Simulation summary

PET-OMat-S (machine-learned potential) predicts that WVN2 [Pmm2] has a frequency of the lowest Γ-point optical mode (negative values denote imaginary frequencies) of 203.6 cm⁻¹.
DFT (PBE) gives fluorite calcium fluoride (+1% biaxial strain parallel to (001)) an E_strain of 1.417 meV/atom and an avg. in-plane stress (+ = tension) of 1.681 GPa.
rSCAN predicts that Mo2RuSi6 [P-3m1] has a computed energy gap of 0.00 eV.
DFT (PBE) gives Pt3IrGe4 [Pm] a computed energy gap of 0.00 eV.
DFT (PBE) predicts that hexagonal gallium(III) phosphide (+1.5% biaxial strain parallel to (0001)) has an out-of-plane strain ε_⊥ for the (0001) orientation of -0.499 %.
PW91 gives Al2PAs [Cm] (remark: doubtful) an average electron effective mass of 0.32 mₑ.
Experimentally, Co2MnSi (Fm-3m) has an ordered moment of 3.57 μB (Heusler, for Mn). DFT-LDA gives Heusler Co2MnSi a density of states within about 0.2 eV of the Fermi energy of 0.345 states/eV per atom, an average v_F of 4.618 10⁵ m/s, a spin polarisation of the electronic states near the Fermi level of 65.35 % and a largest atomic spin magnetic moment of 2.752 μB.
DFT-LDA predicts that NbKF3 [Pm-3m] (pressurized to 12 GPa) has a density of states within about 0.2 eV of the Fermi energy of 0.996 states/eV per atom.
r2SCAN meta-GGA gives V3IrO8 [C2/m] a density of states within about 0.4 eV of the Fermi energy of 0.363 states/eV per atom, a spin polarisation of the electronic states near the Fermi level of 87.23 % and a largest atomic spin magnetic moment of 0.751 μB.
DFT (PBE) gives HfTiV2O8 [Cmm2] (+2.4% uniaxial strain along [100]) a longest V bond length in the first coordination shell of 2.048 Å and a mean lateral strain ε_lat of -0.760 %.
DFT (PBE) gives Ir5CoAl6 [Cmmm] a cell volume per atom of 13.4 A^3/atom.
PBE+D3(BJ) predicts that Mo2W2S7Se [P3m1] has a unit-cell edge length a of 3.166 Å, a length of lattice vector c of 24.34 Å, a ρ of 6.783 g/cm³ and a mean NN distance of 2.415 Å.